{"compound": "NbSi2Ta2Zr", "space_group": "P4mm, No. 99", "method": "MACE-MPA-0 (machine-learned potential)", "volume [Å^3/atom]": 17.5}